{"compound": "KCrSnO4", "space_group": "Pm", "method": "r²SCAN+U", "ΔE to next VB (same spin) [eV]": 0.16}
{"compound": "Br1 Cl6 Rb2 U1", "space_group": "P1", "method": "r²SCAN+U", "ΔE to next VB (same spin) [eV]": 0.14, "energy distance to the opposite-spin VBM [eV]": 0.02}
{"compound": "Cs4 O5 Rh1", "space_group": "I4", "method": "r2SCAN meta-GGA", "ΔE to next VB (same spin) [eV]": 0.00}
{"compound": "Mg(VO)2(PO4)2", "space_group": "P21/c", "method": "r²SCAN+U", "ΔE to next VB (same spin) [eV]": 0.00}
{"compound": "Be1 Cr1 Te3 Tl1", "space_group": "P2_1/m", "method": "r²SCAN+rVV10", "ΔE to next VB (same spin) [eV]": 0.01}
{"compound": "Fe1 Ge1 O1 S1", "space_group": "P2_12_12_1", "method": "r2SCAN meta-GGA", "ΔE to next VB (same spin) [eV]": 0.10}
{"compound": "Br4 Cu1 K1 Rb1", "space_group": "P2_1/m", "method": "r²SCAN+rVV10", "ΔE to next VB (same spin) [eV]": 0.00}
{"compound": "As1 Fe1 O4", "space_group": "P6_422", "method": "r²SCAN+U", "ΔE to next VB (same spin) [eV]": 0.00}
{"compound": "Tl2ReF6", "space_group": "P-3m1", "method": "r2SCAN meta-GGA", "ΔE to next VB (same spin) [eV]": 0.00}
{"compound": "Cs2 Se3 U1", "space_group": "C2/m", "method": "r²SCAN+rVV10", "ΔE to next VB (same spin) [eV]": 0.01}
{"compound": "Ba1 Mn1 Se4 Y1", "space_group": "P-1", "method": "r²SCAN+rVV10", "ΔE to next VB (same spin) [eV]": 0.06}
{"compound": "Cl8 K2 Mo1 Tl1", "space_group": "P2/m", "method": "r²SCAN+U+rVV10", "ΔE to next VB (same spin) [eV]": 0.00}
{"compound": "Br2 Cl2 Ni1 Rb2", "space_group": "Cmmm", "method": "r²SCAN+U+rVV10", "ΔE to next VB (same spin) [eV]": 0.28}
{"compound": "Co1 O6 Te1 Ti1", "space_group": "P-31c", "method": "r²SCAN+U", "ΔE to next VB (same spin) [eV]": 0.01}
{"compound": "NiIn2Se4", "space_group": "P1", "method": "r²SCAN+rVV10", "ΔE to next VB (same spin) [eV]": 0.32}
{"compound": "TlPdUSe3", "space_group": "Cmcm", "method": "r²SCAN+rVV10", "ΔE to next VB (same spin) [eV]": 0.00}